Computed values

HSE06 run on 4H-SiC, Si–Si defect pair (Si(C)–Si(C)), 4H, charge +1, S = 1/2, two hexagonal C sites, approx. Cs symmetry finished: total spin population on the C atoms = 0.28 electrons, total spin population on the Si atoms = 0.72 electrons